First-principles data

- rhombohedral (R3m) InGaZnO₄ in which 6.25% of the In is replaced by Sb ([Sb] = 7.7×10²⁰ cm⁻³), periodically doped crystal, Ga and Zn segregated by layer, neutral dopants, cell held at the pristine r2SCAN size and shape, no spin-orbit interaction: TASK on r2SCAN geometries (remark: not checked against measurements) calculated mean energy of the Sb s level in the gap (above the valence band edge) 1.76 eV, calculated bottom of the Sb s level in the gap (above the valence band edge) 1.61 eV, calculated top of the Sb s level in the gap (above the valence band edge) 1.79 eV, filling of the Sb s level in the gap 100 %, share on Sb of the Sb s level in the gap 32 %
- antimony-doped R3m InGaZnO₄ with a dopant concentration of 3.1×10²¹ cm⁻³ (25% of the indium sites), periodically doped crystal, Ga and Zn segregated by layer, neutral dopants, cell held at the pristine r2SCAN size and shape, no spin-orbit interaction: LAK on r2SCAN geometries (remark: not checked against measurements) calculated mean energy of the Sb s level in the gap (above the valence band edge) 1.68 eV, calculated bottom of the Sb s level in the gap (above the valence band edge) 0.810 eV, calculated top of the Sb s level in the gap (above the valence band edge) 1.94 eV, filling of the Sb s level in the gap 100 %, share on Sb of the Sb s level in the gap 33 %
- antimony-doped R3m InGaZnO₄ with a dopant concentration of 3.1×10²¹ cm⁻³ (25% of the zinc sites), crystalline, Ga and Zn in distinct layers, ordered neutral dopants, lattice constants fixed at pristine r2SCAN values, dopant site symmetry m, SOC neglected: LAK on r2SCAN geometries (remark: not checked against measurements; its carriers are neither clearly free nor bound; the valence band edge is ill-defined) calculated mean energy of the Sb s level in the gap (above the valence band edge) 1.31 eV, calculated bottom of the Sb s level in the gap (above the valence band edge) 0.760 eV, calculated top of the Sb s level in the gap (above the valence band edge) 1.57 eV, filling of the Sb s level in the gap 100 %, share on Sb of the Sb s level in the gap 31 %
- rhombohedral (R3m) InGaZnO₄ in which 6.25% of the Zn is replaced by Sb ([Sb] = 7.7×10²⁰ cm⁻³), crystalline, Ga and Zn in distinct layers, ordered neutral dopants, lattice constants fixed at pristine r2SCAN values, dopant site symmetry m, SOC neglected: LAK on r2SCAN geometries (remark: not checked against measurements) calculated mean energy of the Sb s level in the gap (above the valence band edge) 1.36 eV, calculated bottom of the Sb s level in the gap (above the valence band edge) 1.16 eV, calculated top of the Sb s level in the gap (above the valence band edge) 1.40 eV, filling of the Sb s level in the gap 100 %, share on Sb of the Sb s level in the gap 30 %
- antimony-doped R3m InGaZnO₄ with a dopant concentration of 1.4×10²¹ cm⁻³ (11.1% of the indium sites), periodically doped crystal, Ga and Zn segregated by layer, neutral dopants, cell held at the pristine r2SCAN size and shape, no spin-orbit interaction: HSE06 on r2SCAN geometries (remark: not checked against measurements) calculated mean energy of the Sb s level in the gap (above the valence band edge) 2.09 eV, calculated bottom of the Sb s level in the gap (above the valence band edge) 2.02 eV, calculated top of the Sb s level in the gap (above the valence band edge) 2.16 eV, filling of the Sb s level in the gap 100 %, share on Sb of the Sb s level in the gap 33 %